First-principles data

When breakdown of CH3C(CH2)CHC(CH2)(CH3)O already adsorbed on ruthenium (10-15) into CH3C(CH)CH2* and CH3C(CH2)O* is calculated with harmonic transition-state theory on r2SCAN+rVV10//rev-vdW-DF2 (remark: the same calculation in rev-vdW-DF2 missed its lab check on barriers), the log10 of the forward rate constant in s⁻¹ at 200 °C is 5.6, the log10 of the forward rate constant in s⁻¹ at 300 °C is 7.0, the log10 of the forward rate constant in s⁻¹ at 400 °C is 7.9 and the log10 kb (s⁻¹ per site, unit coverages) at 300 °C is -2.6. We ran harmonic transition-state theory on rev-vdW-DF2 on the reaction MoO(acac)2(OH)* → MoO2(acac)2* + H* on Mo(110) (acac: acetylacetonate) (remark: this method missed its lab check on barriers; the program warned about an electronic state) and found that its log10 of the forward rate constant in s⁻¹ at 200 °C is 1.2, its log10 of the forward rate constant in s⁻¹ at 300 °C is 3.3 and its log10 of the forward rate constant in s⁻¹ at 400 °C is 4.8.